DFT results

compound, space group, case, theory, remark, result
Hg2GeSiP4, I-4, holes, HSE06+SOC, -, 600 K Seebeck coefficient when doped to 1e+18 carriers per cubic centimeter 577 μV K⁻¹; 600 K Seebeck coefficient when doped to 1e+19 carriers per cubic centimeter 384 μV K⁻¹; 600 K Seebeck coefficient when doped to 1e+20 carriers per cubic centimeter 218 μV K⁻¹; 600 K Seebeck coefficient when doped to 1e+21 carriers per cubic centimeter 99 μV K⁻¹
ZnSnAsP, No. 9, -, DFT (r2SCAN), -, average Zn vibrational frequency ωav 147 cm⁻¹; average Sn vibrational frequency ωav 137 cm⁻¹; average As vibrational frequency ωav 176 cm⁻¹; average P vibrational frequency ωav 292 cm⁻¹
Na2TeO3, P21/c, -, DFT (r2SCAN), -, maximum phonon wavenumber 745 cm⁻¹; highest LO phonon frequency at Γ 745 cm⁻¹; DOS-weighted average phonon frequency ωav 284 cm⁻¹; Debye temperature ΘD based on the mean phonon frequency ⟨ω⟩ 545 K; widest gap in the phonon density of states 220 cm⁻¹; ZPE 52.8 meV atom⁻¹
SrIn₂P₂, No. 166, holes in the valence band, r²SCAN+SOC, "The undoped crystal's own electrons and holes change the coefficient by 10 μV/K or more up to 10¹⁸ per cm³ at 900 K, and the second set's often at heavier doping and lower temperature too. Those values hang on the gap, and on giving electrons and holes the same relaxation time. r2SCAN usually makes a gap too narrow. HSE06 gives these bands a gap of 0.95 eV", maximum power factor per unit relaxation time (PF/τ) at 300 K 3.1 ×10¹⁰ W/(m K² s); maximum power factor per unit relaxation time (PF/τ) at 600 K 8.2 ×10¹⁰ W/(m K² s); maximum power factor per unit relaxation time (PF/τ) at 900 K 14 ×10¹⁰ W/(m K² s)